Crystal & Symmetry & System & Method & Remark & Result \\
\hline
polar Pca2₁ phase of HfO$_{2}$ with 3.12 cat.% Ba and 3.12 cat.% W & - & fully relaxed Hf$_{30}$BaWO$_{64}$ supercell, one special quasi-random structure & r2SCAN+rVV10 & - & ρ 10.345 g/cm³; effective frequency of the polar lattice vibrations 293 cm^-1 \\
non-crystalline Ti$_{30}$Si$_{45}$C$_{25}$ & - & quenched from the melt & DFT-PBEsol & some light atoms bonded to each other; not fully relaxed; a learned potential made the glass & ρ 3.88 g/cm³ \\
polar Pca2₁ phase of Hf$_{0.5}$Zr$_{0.5}$O$_{2}$ with 12.5 cat.% Y and 6.25 cat.% Mo & - & fully relaxed Hf$_{13}$Zr$_{13}$Y$_{4}$Mo$_{2}$O$_{64}$ supercell, one special quasi-random structure & r2SCAN+rVV10 & - & ρ 7.708 g/cm³; effective frequency of the polar lattice vibrations 293 cm^-1 \\
non-crystalline Ti$_{60}$Si$_{15}$N$_{25}$ & - & quenched from the melt & DFT-PBEsol & a learned potential made the glass & ρ 4.64 g/cm³ \\
solid V(S2CNEt2)3 & - & crystal of discrete molecules packed in P21/c, 4 f.u. in the primitive cell & rev-vdW-DF2 & - & mass density 1.450 g/cm³; lattice parameter along the unique axis 10.145 Å \\
Ir & Fm-3m & randomly placed Ga atoms on Ir sites, 2.9 per 100 lattice sites & DFT-PBEsol & - & mass density 22.2 g/cm³; volume change relative to the perfect crystal with the same number of lattice sites (uncertainty at least 0.5 percentage points) 0.0 % \\
monoclinic (P21/c) Hf0.5Zr0.5O2 with Gd on 6.25% of the cation sites, Si on 3.12% of the cation sites and compensating vacancies on 1.56% of the O sites & - & stress-free, one quasi-random Zr15Hf14Gd2SiO63 cell & r2SCAN+rVV10 & - & ρ 7.691 g/cm³; effective frequency of the polar lattice vibrations 341 cm^-1 \\
polar Pca2₁ phase of HfO$_{2}$ with 6.25 cat.% Ba and 12.5 cat.% Nb & - & fully relaxed Hf$_{26}$Nb$_{4}$Ba$_{2}$O$_{64}$ supercell, one special quasi-random structure & r2SCAN+rVV10 & - & ρ 9.685 g/cm³; effective frequency of the polar lattice vibrations 286 cm^-1 \\
solid BiNi(thd)2(hfac)3 & - & disordered molecular crystal modeled as ordered, space group P$\bar{1}$, 2 formula units in the primitive cell & rev-vdW-DF2 & - & mass density 1.794 g/cm³ \\
non-crystalline Ti$_{36}$Si$_{54}$N$_{10}$ & - & quenched from the melt & DFT-PBEsol & a learned potential made the glass & ρ 4.02 g/cm³ \\
non-crystalline Ti$_{30}$Si$_{45}$O$_{25}$ & - & quenched from the melt & DFT-PBEsol & its elements have begun to separate, so it may depend on the cell's size; a learned potential made the glass & ρ 3.66 g/cm³ \\
polar orthorhombic (Pca21) HfO2 with Sc on 12.5% of the cation sites and compensating vacancies on 3.12% of the O sites & - & (001) film at 0% biaxial strain, one quasi-random Hf28Sc4O62 cell & r2SCAN+rVV10 & - & ρ 9.678 g/cm³; effective frequency of the polar lattice vibrations 303 cm^-1 \\
solid Yb(C12H26N5)(C5H5)2 (C12H26N5 has SMILES CC(C)N=C(N=C(N(C)C)N(C)C)[N-]C(C)C) & - & molecular crystal, space group P-1, 2 formula units per primitive cell & rev-vdW-DF2 & - & mass density 1.612 g/cm³ \\
monoclinic (P21/c) Hf0.5Zr0.5O2 with Ti on 12.5% of the cation sites & - & clamped to the polar phase's (111) plane at +2% biaxial strain, in its own lowest orientation, one quasi-random Hf14Zr14Ti4O64 cell & r2SCAN+rVV10 & - & ρ 7.867 g/cm³; effective frequency of the polar lattice vibrations 324 cm^-1 \\